DFT results

Nb3VMo8 (Immm) was studied in DFT (r2SCAN), where its unscreened plasma energy of free electrons equals 6.66 eV, its least unscreened plasma energy over polarisations equals 6.39 eV, its lowest plasmon equals 11.10 eV, its plasmonic quality −ε1/ε2 at 633 nm equals 0.01, its sunlight absorbed by an opaque piece equals 34 % and its daylight through a 10 nm film equals 15 %. Within DFT (r2SCAN), Ag$_{2}$Au$_{2}$Sb (P4/mbm, No. 127) is found to have a unscreened plasma energy of free electrons of 7.02 eV, a least unscreened plasma energy over polarisations of 6.67 eV, a lowest plasmon of 10.11 eV, a plasmonic quality −ε1/ε2 at 633 nm of 1.0, a sunlight absorbed by an opaque piece of 23 % and a daylight through a 10 nm film of 24 %. Within DFT (r2SCAN), Mn$_{2}$RuSi (F$\bar{4}$3m, No. 216) is found to have a unscreened plasma energy of free electrons of 2.41 eV, a lowest plasmon of 20.24 eV, a sunlight absorbed by an opaque piece of 46 %, a daylight through a 10 nm film of 20 % and a mean interband ε2 from 800 to 2500 nm of 35. Within DFT (r2SCAN), BaIn$_{3}$ (Cmcm, No. 63) is found to have a unscreened plasma energy of free electrons of 3.62 eV, a least unscreened plasma energy over polarisations of 3.06 eV, a lowest plasmon of 10.03 eV, a plasmonic quality −ε1/ε2 at 633 nm of 0.10, a sunlight absorbed by an opaque piece of 35 % and a daylight through a 10 nm film of 15 %. Within DFT (r2SCAN), Pd5Se8 (F-43m) is found to have a unscreened plasma energy of free electrons of 1.48 eV, a lowest plasmon of 19.13 eV, a plasmonic quality −ε1/ε2 at 633 nm of 0.03, a sunlight absorbed by an opaque piece of 46 %, a daylight through a 10 nm film of 26 % and a mean interband ε2 from 800 to 2500 nm of 27. Within DFT (r2SCAN), Ba2Mg6Al (C2/m) is found to have a unscreened plasma energy of free electrons of 3.37 eV, a least unscreened plasma energy over polarisations of 3.29 eV, a lowest plasmon of 9.58 eV, a plasmonic quality −ε1/ε2 at 633 nm of 0.60, a sunlight absorbed by an opaque piece of 31 % and a daylight through a 10 nm film of 28 %. BaAg$_{2}$Al$_{3}$ (P6/mmm, No. 191) was studied in DFT (r2SCAN), where its unscreened plasma energy of free electrons equals 5.09 eV, its least unscreened plasma energy over polarisations equals 4.99 eV, its lowest plasmon equals 11.23 eV, its plasmonic quality −ε1/ε2 at 633 nm equals 0.46, its sunlight absorbed by an opaque piece equals 36 % and its daylight through a 10 nm film equals 25 %. MoZn2 (Fd-3m) was studied in DFT (r2SCAN), where its unscreened plasma energy of free electrons equals 3.27 eV, its lowest plasmon equals 17.31 eV, its sunlight absorbed by an opaque piece equals 41 %, its daylight through a 10 nm film equals 15 % and its mean interband ε2 from 800 to 2500 nm equals 35. CrRh8 (I4/mmm) was studied in DFT (r2SCAN), where its unscreened plasma energy of free electrons equals 7.12 eV, its least unscreened plasma energy over polarisations equals 7.02 eV, its lowest plasmon equals 9.31 eV, its plasmonic quality −ε1/ε2 at 633 nm equals 0.90, its sunlight absorbed by an opaque piece equals 20 % and its daylight through a 10 nm film equals 11 %. Within DFT (r2SCAN), V$_{2}$MoCr (F$\bar{4}$3m, No. 216) is found to have a unscreened plasma energy of free electrons of 7.10 eV, a lowest plasmon of 11.04 eV, a sunlight absorbed by an opaque piece of 34 %, a daylight through a 10 nm film of 13 % and a mean interband ε2 from 800 to 2500 nm of 34. ScPd$_{2}$Si$_{2}$ (Cmc2$_{1}$, No. 36) was studied in DFT (r2SCAN), where its unscreened plasma energy of free electrons equals 3.51 eV, its least unscreened plasma energy over polarisations equals 3.11 eV, its lowest plasmon equals 17.54 eV, its plasmonic quality −ε1/ε2 at 633 nm equals 0.05, its sunlight absorbed by an opaque piece equals 46 % and its daylight through a 10 nm film equals 30 %. Within DFT (r2SCAN), Ba$_{2}$AlSi (Amm2, No. 38) is found to have a unscreened plasma energy of free electrons of 1.66 eV, a least unscreened plasma energy over polarisations of 0.74 eV, a lowest plasmon of 9.87 eV, a sunlight absorbed by an opaque piece of 58 %, a daylight through a 10 nm film of 35 % and a width of hyperbolic range of 0.00 eV. Within DFT (r2SCAN), MgIr$_{4}$B$_{3}$ (Pmmm, No. 47) is found to have a unscreened plasma energy of free electrons of 5.11 eV, a least unscreened plasma energy over polarisations of 3.46 eV, a sunlight absorbed by an opaque piece of 49 %, a daylight through a 10 nm film of 35 %, a width of hyperbolic range of 0.00 eV and a mean interband ε2 from 800 to 2500 nm of 17. Within DFT (r2SCAN), Li$_{4}$MgGa (P6/mmm, No. 191) is found to have a unscreened plasma energy of free electrons of 5.41 eV, a least unscreened plasma energy over polarisations of 4.97 eV, a lowest plasmon of 2.98 eV, a width of clear window above plasmon of 0.00 eV, a plasmonic quality −ε1/ε2 at 633 nm of 1.1 and a sunlight absorbed by an opaque piece of 31 %. Within DFT (r2SCAN), ZrCuInGa (Pmmm) is found to have a unscreened plasma energy of free electrons of 4.85 eV, a least unscreened plasma energy over polarisations of 4.05 eV, a lowest plasmon of 14.19 eV, a sunlight absorbed by an opaque piece of 46 %, a daylight through a 10 nm film of 21 % and a width of hyperbolic range of 0.00 eV. Within DFT (r2SCAN), Ti$_{2}$Sn (P6$_{3}$/mmc, No. 194) is found to have a unscreened plasma energy of free electrons of 1.64 eV, a least unscreened plasma energy over polarisations of 1.21 eV, a lowest plasmon of 17.13 eV, a sunlight absorbed by an opaque piece of 45 %, a daylight through a 10 nm film of 24 % and a width of hyperbolic range of 0.00 eV.